Computed values

[r2SCAN+rVV10] unpassivated Al(111) surface, reaction TiCl3* → TiCl2* + Cl* (further dissociation; following TiCl4 → TiCl3* + Cl*; the grafted Ti is bonded to three Al of the surface), slab model with a 1.10 nm² lateral cell: Ti-Cl distance at the transition state (a bond that the reaction breaks) = 3.36 Å, lower bound on the transition state's imaginary frequency = 61 cm-1